amorphous La2Si2O7, reaction Si-O + H2S → Si-SH + H-O of one molecule with one Si-O bond, at one 1.66 Å bond picked as typical, with the attacked Si bonded to 4 O, and the leaving O to 2 Si at an angle of 118° to the bond, in the product
functional: r²SCAN+rVV10
remark: a learned potential made the glass; other bonds change too
distance from the attacked Si to the leaving O: 3.73 Å
distance from the attacked Si to the molecule's S: 2.17 Å
distance from the molecule's S to the transferred H: 1.97 Å
distance from the leaving O to the transferred H: 0.99 Å

amorphous Si₃₆F₈O₆₈ representing fluorosilicate glass (SiOF) with 7 at.% F, reaction Si-O + H2S → Si-SH + H-O of one molecule with one Si-O bond, product of attack on a representative 1.61 Å Si–O bond, attacked Si initially coordinated by 4 O, leaving O by 2 Si at 168° to that bond
functional: r²SCAN+rVV10
remark: the glass is a bond-switching model
distance from the attacked Si to the leaving O: 2.89 Å
distance from the attacked Si to the molecule's S: 2.11 Å
distance from the molecule's S to the transferred H: 3.51 Å
distance from the leaving O to the transferred H: 0.97 Å